Calculated properties

[transition-state theory on rev-vdW-DF2//r²SCAN+rVV10] hydroxylated wurtzite ZnO(0001), with 5.6 bridging OH per nm², reaction O-H* + HfCl4 → O-HfCl3* + HCl at a full inhibitor layer of (dimethylamino)trimethylsilane (bound by SiMe3(NMe2) + H* → SiC3H9* + C2H7N; 2.8 per nm²), less one molecule per cell,, 1.44 nm² cell, gas at 10 Pa (remark: not checked against measurements; from a constrained structure, not a true saddle; the polar slab has an unscreened field; the products lie above the transition state; with estimated vibrations): log10 of the net rate per site in s⁻¹, ignoring competing reactions (150 °C) = 1.3, log10 of the net rate per site in s⁻¹, ignoring competing reactions (250 °C) = 3.8, log10 of the net rate per site in s⁻¹, ignoring competing reactions (350 °C) = 4.1